Computed values

monoclinic Ge3 N8 Si3 (Pm) (under uniaxial strain of -1% in the [001] direction) was studied in HSE06@PBE, where its calculated Eg^dir equals 4.779 eV.